First-principles data

Crystal	Space group	Method	Result
ZnCr₂Se₄O₁₂	Pc	r2SCAN+U	electrons per atom (filled shells, Zn 3d) 9.9; band centre from the valence band top (filled shells, Zn 3d) -5.40 eV; electrons per atom (filled shells, Cr 3d) 4.0; band centre from the valence band top (filled shells, Cr 3d) -2.37 eV; electrons per atom (filled shells, Se 4p) 2.1; band centre from the valence band top (filled shells, Se 4p) -5.56 eV
Li4CrSbPo2O12	P1	DFT-r2SCAN	electrons per atom (filled shells, Cr 3d) 3.9; band centre from the valence band top (filled shells, Cr 3d) -4.64 eV; electrons per atom (filled shells, Sb 5s) 0.7; band centre from the valence band top (filled shells, Sb 5s) -8.16 eV; electrons per atom (filled shells, Sb 5p) 1.1; band centre from the valence band top (filled shells, Sb 5p) -4.94 eV
Sn₂PdRh	Pmc2₁	DFT-r2SCAN	electrons per atom (filled shells, Sn 5p) 2.5; band centre from the Fermi level (filled shells, Sn 5p) -3.32 eV
Al₃Pd₂Ce	P6/mmm	DFT-r2SCAN	electrons per atom (filled shells, Al 3p) 2.2; band centre from the Fermi level (filled shells, Al 3p) -3.09 eV
NbZrSc₂O	P4/mmm	DFT-r2SCAN	electrons per atom (filled shells, Sc 3d) 1.7; band centre from the Fermi level (filled shells, Sc 3d) -1.63 eV; electrons per atom (filled shells, Zr 4d) 3.0; band centre from the Fermi level (filled shells, Zr 4d) -1.45 eV; electrons per atom (filled shells, Nb 4d) 4.4; band centre from the Fermi level (filled shells, Nb 4d) -1.03 eV
PbBa₂B₆O₁₂	R3̄	DFT-r2SCAN	electrons per atom (filled shells, B 2p) 1.1; band centre from the valence band top (filled shells, B 2p) -5.61 eV; electrons per atom (filled shells, O 2p) 5.0; band centre from the valence band top (filled shells, O 2p) -3.59 eV
ThCeCs₂Se₄	P2/m	r2SCAN+rVV10	electrons per atom (filled shells, Cs 5p) 6.0; band centre from the Fermi level (filled shells, Cs 5p) -10.45 eV; electrons per atom (filled shells, Ce 5d) 1.8; electrons per atom (filled shells, Ce 4f) 1.3; band centre from the Fermi level (filled shells, Ce 4f) -0.89 eV; electrons per atom (filled shells, Th 6d) 2.4
Al₃Ag₄MgLa₂	P4̄m2	DFT-r2SCAN	electrons per atom (filled shells, La 5d) 2.2; band centre from the Fermi level (filled shells, La 5d) -1.82 eV; electrons per atom (filled shells, La 4f) 0.1; band centre from the Fermi level (filled shells, La 4f) -1.50 eV; electrons per atom (filled shells, Ag 4d) 9.7; band centre from the Fermi level (filled shells, Ag 4d) -5.38 eV
SnSc₂Y	Cmcm	DFT-r2SCAN	electrons per atom (filled shells, Y 4d) 1.9; band centre from the Fermi level (filled shells, Y 4d) -1.75 eV; electrons per atom (filled shells, Sc 3d) 1.8; band centre from the Fermi level (filled shells, Sc 3d) -0.96 eV; electrons per atom (filled shells, Sn 5s) 1.4; band centre from the Fermi level (filled shells, Sn 5s) -7.56 eV
ScBe5	P6/mmm	DFT-r2SCAN	electrons per atom (filled shells, Sc 3d) 1.7; band centre from the Fermi level (filled shells, Sc 3d) -1.74 eV
Ca4MgZnGa2	R-3m	DFT-r2SCAN	electrons per atom (filled shells, Zn 3d) 10; band centre from the Fermi level (filled shells, Zn 3d) -7.31 eV; electrons per atom (filled shells, Ga 4s) 1.6; band centre from the Fermi level (filled shells, Ga 4s) -5.72 eV; electrons per atom (filled shells, Ga 4p) 3.6; band centre from the Fermi level (filled shells, Ga 4p) -1.19 eV
NaZnUN3	P21/m	DFT-r2SCAN	electrons per atom (filled shells, N 2p) 4.0; band centre from the valence band top (filled shells, N 2p) -2.30 eV
Al₂KRbBr₈	R3̄	r2SCAN+rVV10	electrons per atom (filled shells, Rb 4p) 6.0; band centre from the valence band top (filled shells, Rb 4p) -9.04 eV; electrons per atom (filled shells, K 3p) 6.0; band centre from the valence band top (filled shells, K 3p) -11.79 eV; electrons per atom (filled shells, Al 3p) 1.6; electrons per atom (filled shells, Br 4p) 5.5
Al₂Rh₂Fe₂TiHf	P4̄m2	DFT-r2SCAN	electrons per atom (filled shells, Rh 4d) 8.3; band centre from the valence band top (filled shells, Rh 4d) -3.55 eV; electrons per atom (filled shells, Al 3p) 2.4; band centre from the valence band top (filled shells, Al 3p) -3.45 eV
PuTlRbSe₃	P2₁/m	r2SCAN+rVV10	electrons per atom (filled shells, Pu 5f) 5.1; band centre from the valence band top (filled shells, Pu 5f) -1.33 eV; electrons per atom (filled shells, Se 4p) 4.5; band centre from the valence band top (filled shells, Se 4p) -1.74 eV
Na₂Cu(SO₄)₂·6H₂O	P2₁/c	r2SCAN+U	electrons per atom (filled shells, Cu 3d) 9.2; band centre from the valence band top (filled shells, Cu 3d) -2.92 eV; electrons per atom (filled shells, H 1s) 0.4; band centre from the valence band top (filled shells, H 1s) -7.03 eV; electrons per atom (filled shells, S 3p) 1.2; band centre from the valence band top (filled shells, S 3p) -5.87 eV